CdHg6SeTe6 (Imm2), Tl substituting for Hg (site 1 of 3), 1 in 12 by HSE06 (remark: doubtful: it includes the strain energy of another functional's geometry) => substitution energy 0.6 eV
ScSiSe3, Tl substituting for Si in a sheet, 1 in 8 by LDA (remark: doubtful: it includes the strain energy of another functional's geometry) => substitution energy 2.1 eV
rhombohedral Tl<sub>2</sub>CoGeO<sub>6</sub> (R3, No. 146), indium-on-germanium substitution, 1 in 4 by N12 (remark: doubtful: it includes the strain energy of another functional's geometry) => substitution energy 1.1 eV
orthorhombic Al<sub>3</sub>Pd<sub>5</sub> (Pbam, No. 55), tin-on-palladium substitution (next to 6 Al and 7 Pd), 1 in 20 by rev-vdW-DF2 (remark: doubtful: it includes the strain energy of another functional's geometry) => substitution energy 2.2 eV
L10 FeNi, lithium-on-iron substitution, 1 in 16 by r2SCAN => substitution energy 0.7 eV
4H-SnS<sub>2</sub> (P6<sub>3</sub>mc, No. 186), gold-on-tin substitution, 1 in 18 by HSE06 (remark: doubtful: it includes the strain energy of another functional's geometry) => substitution energy 2.5 eV
monoclinic ZrS<sub>3</sub> (P2<sub>1</sub>/m, No. 11), indium-on-zirconium substitution, 1 in 8 by HSE06+D3(BJ) => substitution energy 5.7 eV
tetragonal Hf<sub>2</sub>Ge (I4/mcm, No. 140), scandium-on-hafnium substitution, 1 in 16 by SevenNet-0 (machine-learned potential) => substitution energy 0.0 eV
AlScO<sub>3</sub> perovskite (Pnma, No. 62), nickel-on-aluminum substitution, 1 in 8 by r2SCAN+rVV10 => substitution energy 6.1 eV
tetragonal Au<sub>2</sub>Nb<sub>3</sub> (I4/mmm, No. 139), antimony-on-gold substitution, 1 in 10 by HSE06 => substitution energy 0.3 eV
monoclinic Al<sub>2</sub>Ag<sub>2</sub>S<sub>3</sub>Te (C2, No. 5), chlorine-on-sulfur substitution (site 1 of 2), 1 in 12 by HSE06 => substitution energy 1.8 eV
tetragonal BiCa<sub>4</sub>Te<sub>2</sub>Br (I4/mmm, No. 139), iodine-on-tellurium substitution, 1 in 10 by HSE06 (remark: doubtful: it includes the strain energy of another functional's geometry) => substitution energy 1.2 eV
tetragonal AlMoNbTi (P4mm, No. 99), mercury-on-aluminum substitution, 1 in 8 by r2SCAN+SOC => substitution energy 0.9 eV
cubic Mn<sub>4</sub>WNb (F-43m, No. 216), molybdenum-on-tungsten substitution, 1 in 4 by PET-OMat-S (machine-learned potential) => substitution energy 0.1 eV
rhombohedral GaIr<sub>3</sub>Y<sub>2</sub> (R-3m, No. 166), germanium-on-gallium substitution, 1 in 4 by vdW-DF-cx (remark: doubtful: it includes the strain energy of another functional's geometry) => substitution energy 0.0 eV
monoclinic TiZrSe<sub>4</sub> (P2/m, No. 10), arsenic-on-selenium substitution (next to 1 Ti and 2 Zr), 1 in 16 by PET-OMat-S (machine-learned potential) (remark: doubtful: it includes the strain energy of another functional's geometry) => substitution energy 1.8 eV
Zr2Sn3S5Se5 (P3m1), Cl substituting for S (site 3 of 5), 1 in 15 by PET-OMat-S (machine-learned potential) (remark: doubtful: it includes the strain energy of another functional's geometry) => substitution energy -0.6 eV
orthorhombic K<sub>3</sub>H<sub>2</sub>F (Immm, No. 71), selenium-on-fluorine substitution, 1 in 5 by PBEsol => substitution energy 5.2 eV
tetragonal Rb<sub>2</sub>TeO<sub>2</sub>F<sub>4</sub> (I4/m, No. 87), strontium-on-rubidium substitution, 1 in 8 by AM05 (remark: doubtful: it includes the strain energy of another functional's geometry) => substitution energy -1.4 eV
tetragonal Li<sub>2</sub>O (P4<sub>2</sub>/mnm, No. 136), sulfur-on-oxygen substitution, 1 in 8 by MACE-MPA-0 (machine-learned potential) => substitution energy 2.6 eV
A15 Nb<sub>3</sub>Te, bromine-on-tellurium substitution, 1 in 16 by HSE06 => substitution energy 3.0 eV
ZrSn3S4Se4 (C2/m), Te substituting for S (next to 2 Sn and 1 Zr), 1 in 8 by N12 (remark: doubtful: it includes the strain energy of another functional's geometry) => substitution energy 0.6 eV
monoclinic Sn<sub>2</sub>Zn<sub>2</sub>PSb<sub>3</sub> (C2, No. 5), indium-on-zinc substitution, 1 in 8 by LDA (remark: doubtful: it includes the strain energy of another functional's geometry) => substitution energy 0.4 eV
orthorhombic BaRbBr<sub>3</sub> (Pmmn, No. 59), calcium-on-rubidium substitution, 1 in 6 by HSE06 => substitution energy 1.1 eV
hexagonal Zn<sub>2</sub>CoLa<sub>6</sub> (P-62m, No. 189), cadmium-on-zinc substitution, 1 in 6 by r2SCAN+SOC (remark: doubtful: it includes the strain energy of another functional's geometry) => substitution energy -0.2 eV
tetragonal NiHfSi<sub>2</sub> (P4/nmm, No. 129), zinc-on-nickel substitution, 1 in 8 by r2SCAN+rVV10 => substitution energy 0.9 eV
rhombohedral MnAgSe<sub>2</sub> (R3m, No. 160), gallium-on-manganese substitution, 1 in 7 by PBEsol (remark: not the ground state) => substitution energy -0.3 eV
orthorhombic Ga<sub>4</sub>As<sub>3</sub>Sb (Pmm2, No. 25), germanium-on-arsenic substitution (site 1 of 2), 1 in 12 by PET-MAD-S 1.6 (machine-learned potential) => substitution energy 1.0 eV
monoclinic Ni<sub>2</sub>Zr<sub>2</sub>Si<sub>3</sub> (P2<sub>1</sub>/m, No. 11), hafnium-on-zirconium substitution (9-fold site), 1 in 8 by BEEF-vdW => substitution energy 0.4 eV
tetragonal CuIrCa<sub>2</sub>N (P4/mmm, No. 123), antimony-on-iridium substitution, 1 in 6 by r2SCAN => substitution energy 1.7 eV
orthorhombic Al<sub>3</sub>Ni<sub>5</sub> (Cmmm, No. 65), iron-on-aluminum substitution (next to 4 Al and 8 Ni), 1 in 12 by PBEsol => substitution energy 1.5 eV
tetragonal AlPt<sub>3</sub> (P4/mbm, No. 127), tantalum-on-platinum substitution (site 3 of 3), 1 in 24 by PET-OMAD-S (machine-learned potential) (remark: doubtful: a label or description may not fit the structure that was computed) => substitution energy -0.9 eV